DFT results

β-Si₃N₄, started as P63 by SevenNet-0 (machine-learned potential) → energy relative to the P63/m phase 0.00 meV atom⁻¹